DFT results

| formula | system | method | remark | average effective coordination number of La | mean La bond distance [angstrom] | average Bader effective charge of La [e] | shortest La–H distance [angstrom] | average bond vector change in regions remote from the dopants [angstrom] |
|---|---|---|---|---|---|---|---|---|
| free-standing HfO2 slab (parent phase: monoclinic P21/c, orientation: (001), cation layers: 6) | 2×1 cell, bare, doped with 1 La for Hf and 1 interstitial H per 53 Å² cell, dopants in the middle layers | r2SCAN+rVV10 | not checked against measurements | 6.5 | 2.367 | 2.17 | 3.03 | 0.07 |